When a Ga atom (bonded to 3 N at 1.89 to 1.91 Å and 1 Cl at 2.40 Å; bonded to the added Cl; 1.2 Å into the GaN from the interface at the Ga face (0001) of GaN) at a Ga dangling bond (backed by three N) with added Cl (charge +2; at the interface at the Ga face (0001) of GaN) in a stack of Al2SiO5-on-GaN heterostructure with (0001) substrate orientation is calculated with r2SCAN ΔSCF on HSE06 geometries (remark: atoms' shifts narrowly missed their lab check; one small model of the interface; includes a wider rearrangement of the stack; atoms move off their sites), the Ga 2p XPS peak shift towards higher binding energy from the mean peak position inside defect-free GaN is 1.26 eV.
We ran HSE06 ΔSCF on r2SCAN geometries on a C–Zr defect pair (C_O–Zr_Ga) in beta-gallium oxide (charge -1, on the Ga site with 6 O at 1.94 to 2.08 Å and the O site with 4 Ga at 1.87 to 2.08 Å, atom: Ga with 1 C at 1.93 Å and 5 O at 1.93 to 2.46 Å, 1.9 Å from the defect) (remark: such values missed their lab check, which had only other elements) and found that its gallium 2p core-electron binding energy minus its value at the same site in the defect-free lattice is -1.11 eV and its Ga 2p core-level binding energy shift relative to the average over Ga sites in the perfect crystal is -1.16 eV.
We ran r2SCAN ΔSCF on HSE06 geometries on a Ga atom (bonded to 4 N at 1.91 to 1.95 Å; 3.8 Å from the defect's centre; 1.0 Å into the GaN from the interface at the Ga face (0001) of GaN) at interstitial H (charge -1; 2.3 Å into the Al0.25Ga0.75N from the interface at the Ga face (0001) of GaN) in a stack of pseudomorphic Al0.25Ga0.75N on GaN(0001) (remark: atoms' shifts narrowly missed their lab check; one small model of the interface; the alloy is an ordered stand-in) and found that its Ga 2p XPS peak shift towards higher binding energy from the mean peak position inside defect-free GaN is -0.40 eV.
When a Ca–vacancy defect pair (Ca_Ga–Vac_N) in wurtzite gallium nitride (P63mc) (charge 0, atom: Ga with 3 N at 1.92 to 1.96 Å, 1.9 Å from the defect) is calculated with HSE06 ΔSCF on r2SCAN geometries (remark: such values missed their lab check, which had only other elements), the Ga 2p BE shift vs. pristine crystal is 0.27 eV.